Crystal & Space group & Case & Method & Result \\
\hline
magnesium indium nitride (MgIn$_{4}$N$_{5}$) & I$\bar{4}$, no. 82 & (210) surface & r²SCAN+rVV10 & electron work function 5.23 eV \\
Cs4Au3Cl & I4/mmm & - & DFT-r2SCAN & formation energy from the elements -0.78 eV atom⁻¹ \\
sodium manganese aluminum fluoride (Na$_{5}$Mn$_{2}$AlF$_{12}$) & P2$_{1}$/c, no. 14 & - & r²SCAN+U & density 3.30 g/cm³; signed distance to the hull of all other phases (positive above) 29 meV/atom \\
AlSiP & P3m1 & - & r²SCAN+rVV10, without spin-orbit coupling, over all directions & electron effective mass 0.35 m₀ \\
tantalum tungsten carbide (TaWC$_{2}$) & P6$_{3}$/mmc, no. 194 & - & DFT-r2SCAN & formation energy from the elements -0.20 eV atom⁻¹ \\
titanium vanadium oxide (TiVO$_{4}$) & Aem2, no. 39 & - & HSE06, on the structure from r²SCAN, of the electrons alone, at long wavelengths & optical anisotropy Δn 0.293; optical index n 2.236 \\
Ca$_{5}$Bi$_{3}$Ti$_{3}$Ta$_{5}$O$_{28}$ & P1, no. 1 & - & DFT-r2SCAN & formation energy from the elements -3.00 eV atom⁻¹ \\
silver magnesium fluoride (AgMgF$_{5}$) & Imma, no. 74 & - & DFT-r2SCAN & density 3.42 g/cm³; signed distance to the hull of all other phases (positive above) 50 meV/atom; crystal binding energy relative to isolated atoms 3.54 eV atom⁻¹ \\
Cd$_{3}$InAsS$_{3}$ & P3m1, no. 156 & (11$\bar{2}$0) surface & r²SCAN+rVV10 & E$_{vac}$ − E$_{VBM}$ 5.72 eV \\
Tb4Ga2O9 & P21/c & (10-1) surface & DFT-r2SCAN & surface energy per unit area 1.09 J/m² \\
Ba$_{2}$ZnTeO$_{6}$ & R$\bar{3}$m, no. 166 & - & r²SCAN+rVV10 & density 6.72 g/cm³; signed distance to the hull of all other phases (positive above) 8 meV/atom; crystal binding energy relative to isolated atoms 4.86 eV atom⁻¹ \\
zirconium platinum antimonide (Zr$_{3}$Pt$_{3}$Sb$_{4}$) & I$\bar{4}$3d, no. 220 & - & DFT-r2SCAN & density 10.60 g/cm³; signed distance to the hull of all other phases (positive above) 64 meV/atom; crystal binding energy relative to isolated atoms 5.34 eV atom⁻¹ \\